Calculated properties

Experiment gives BN (cubic, F-43m) a Young's modulus of 909.05 GPa (298 K, isotropic aggregate average from single-crystal elastic constants) and a Poisson's ratio of 0.121 (298 K, isotropic aggregate average from single-crystal elastic constants). Experiment gives unstrained BN (cubic (c-BN), F-43m) a shear modulus of 405 GPa. Calculations on BN [F-43m] (-1.5% equibiaxial strain in (001)) with PBEsol yield a G_VRH of 403.9 GPa, a polycrystalline Young's modulus (Hill) of 917.3 GPa, an elastic strain energy of 7.676 meV atom⁻¹, an average in-plane stress (tensile positive) of -14.11 GPa and a Poisson's ratio from the Hill-averaged bulk and shear moduli of 0.136. Calculations on VPd2 [Immm] with PET-OMAD-S (machine-learned potential) yield a G_VRH of 88.70 GPa, a polycrystalline Young's modulus (Hill) of 233.6 GPa, a Poisson's ratio from the Hill-averaged bulk and shear moduli of 0.316, a longitudinal wave velocity of the polycrystalline aggregate of 5.596 km/s, a transverse acoustic velocity vT in polycrystalline form of 2.900 km/s and a θD from elastic constants of 402.5 K. Calculations on cubic AlP (-3% equibiaxial strain in (001)) with PBEsol yield a G_VRH of 44.75 GPa, a polycrystalline Young's modulus (Hill) of 116.5 GPa, an elastic strain energy of 15.49 meV atom⁻¹, an average in-plane stress (tensile positive) of -4.172 GPa and a Poisson's ratio from the Hill-averaged bulk and shear moduli of 0.302. With PBEsol, we obtain for MgTiS3 [R-3] a G_VRH of 34.50 GPa, a polycrystalline Young's modulus (Hill) of 90.36 GPa, an elastic stiffness c11 of 130.4 GPa, an elastic stiffness c12 of 56.98 GPa and an elastic stiffness c13 of 53.85 GPa. Experiment gives CuI (F-43m) a C11 of 45.1 GPa (sphalerite), a C12 of 30.7 GPa (sphalerite) and a C44 of 18.2 GPa (sphalerite). Calculations on γ-CuI [F-43m] with PBEsol yield a G_VRH of 16.57 GPa, a polycrystalline Young's modulus (Hill) of 44.71 GPa, an elastic stiffness c11 of 62.00 GPa, an elastic stiffness c12 of 42.93 GPa, an elastic stiffness c44 of 24.00 GPa and a Poisson's ratio from the Hill-averaged bulk and shear moduli of 0.349. With PET-OMAD-S (machine-learned potential), we obtain for h-ScN [P6_3/mmc] a G_VRH of 77.11 GPa, a polycrystalline Young's modulus (Hill) of 199.8 GPa, a Γ-point frequency of the computational cell's topmost phonon branch of 620.4 1/cm and a Poisson's ratio from the Hill-averaged bulk and shear moduli of 0.296. Calculations on YLu3Ni4Sb4 [P-43m] with PET-OMAD-S (machine-learned potential) yield a G_VRH of 54.90 GPa, a polycrystalline Young's modulus (Hill) of 140.3 GPa, a Γ-point frequency of the computational cell's topmost phonon branch of 214.1 1/cm, a ΔH_mix relative to LuNiSb (F-43m) and YNiSb (F-43m) of 2.658 meV atom⁻¹, a Poisson's ratio from the Hill-averaged bulk and shear moduli of 0.278 and a longitudinal wave velocity of the polycrystalline aggregate of 4.400 km/s. Calculations on ordered Ge0.5Si0.5C [P-4m2] (-2% equibiaxial strain in (100)) with PBEsol yield a G_VRH of 172.2 GPa, a polycrystalline Young's modulus (Hill) of 414.2 GPa, an elastic strain energy of 14.81 meV atom⁻¹, an average in-plane stress (tensile positive) of -10.75 GPa and a Poisson's ratio from the Hill-averaged bulk and shear moduli of 0.203. Calculations on B3P2N [Imm2] with PET-OMAD-S (machine-learned potential) yield a G_VRH of 167.4 GPa, a polycrystalline Young's modulus (Hill) of 393.4 GPa, a Γ-point frequency of the computational cell's topmost phonon branch of 974.4 1/cm, a ΔH_mix relative to BP (F-43m) and BN (F-43m) of 317.7 meV atom⁻¹, a Poisson's ratio from the Hill-averaged bulk and shear moduli of 0.175 and an estimated Vickers hardness (empirical correlation) of 25.28 GPa. With PBEsol, we obtain for ordered RbI0.5Br0.5 [P4/mmm] a G_VRH of 5.96 GPa, a polycrystalline Young's modulus (Hill) of 15.36 GPa, a Γ-point frequency of the computational cell's topmost phonon branch of 95.43 1/cm, a ΔH_mix relative to RbI (Fm-3m) and RbBr (Fm-3m) of 16.25 meV atom⁻¹, a Poisson's ratio from the Hill-averaged bulk and shear moduli of 0.289 and a longitudinal wave velocity of the polycrystalline aggregate of 2.392 km/s. Calculations on Pd2AuAgSn [P3m1] with PET-MAD-S 1.6 (machine-learned potential) yield a G_VRH of 18.47 GPa, a polycrystalline Young's modulus (Hill) of 52.42 GPa, an elastic stiffness c11 of 136.6 GPa, an elastic stiffness c12 of 109.3 GPa, an elastic stiffness c13 of 74.07 GPa and an elastic stiffness c33 of 186.0 GPa. Measurements on AlN (P63mc) find a shear modulus of 127 GPa (ceramic, hot pressed, 1% porosity), a Young's modulus of 310 GPa (ceramic, 99.8% purity), a C11 of 410 GPa (wurtzite, 300 K), a C12 of 140 GPa (hexagonal, single crystal, extracted by fitting measured SAW data, surface acoustic wave velocities) and a C13 of 99 GPa. With PBEsol, we obtain for wurtzite AlN [P6_3mc] a G_VRH of 119.2 GPa, a polycrystalline Young's modulus (Hill) of 298.9 GPa, an elastic stiffness c11 of 379.9 GPa, an elastic stiffness c12 of 137.4 GPa and an elastic stiffness c13 of 107.3 GPa.